Computed values

Crystal & Symmetry & Method & States at the Fermi level [per eV per atom] \\
\hline
SrSbAs & Cmm2 & r²SCAN+rVV10 & 0.26 \\
cubic Rh-Pt-Zn-Al compound RhPtZnAl & F-43m & r²SCAN & 0.51 \\
Nb2Ni2Pt & P4/mbm & r²SCAN & 0.70 \\
triclinic CuMnTe$_{3}$ (copper manganese telluride) & P-1 & r²SCAN & 0.55 \\
tetragonal Ba-Ca-Au-In compound BaCaAu$_{2}$In & I-4m2 & r²SCAN & 0.55 \\
monoclinic NiS$_{2}$ (nickel sulfide) & P2$_{1}$/c & r²SCAN+rVV10 & 0.046 \\
tetragonal Ag-In-Sn compound Ag$_{15}$In$_{4}$Sn & P4/mmm & r²SCAN & 0.27 \\
orthorhombic La-Y compound LaY & Pmmn & r²SCAN & 1.30 \\
TaPt6Zn & P4/mmm & r²SCAN & 0.49 \\
tetragonal Cr-Rh-Zn compound Cr$_{2}$Rh$_{9}$Zn & P4/mmm & r²SCAN & 1.09 \\
NaNiUS4 & P21/m & r²SCAN & 0.40 \\
tetragonal Ca-Cu-Zn compound CaCuZn$_{6}$ & P4/mmm & r²SCAN & 0.38 \\
orthorhombic Ba-Mg-Ag-Ga compound BaMgAgGa$_{2}$ & Imm2 & r²SCAN & 0.50 \\
monoclinic BiIrO$_{4}$ (bismuth iridium oxide) & P2$_{1}$/c & r²SCAN & 0.44 \\
hexagonal Zr-Al-Pb compound Zr$_{5}$AlPb$_{3}$ & P6$_{3}$/mcm & r²SCAN & 0.63 \\
ScNiB4 & I4/mmm & r²SCAN & 0.27 \\